First-principles data

Within DFT (PBEsol), the N interstitial at the (113) twin boundary of C54-type TiSi₂ (areal solute density 1/0.72 nm⁻², indices referred to a cell with a < b < c) (remark: not checked against measurements) is found to have a most negative segregation energy from an interstitial site in bulk TiSi₂ (negative if segregation is favoured) of -1.97 eV.